{"compound": "YGaAlN₃", "space_group": "P3m1", "method": "HSE06 hybrid DFT", "calculated energy band gap [eV]": 2.87}
{"compound": "NbF₅ (niobium(V) fluoride)", "space_group": "I4/m", "method": "HSE06 hybrid DFT", "calculated energy band gap [eV]": 6.46}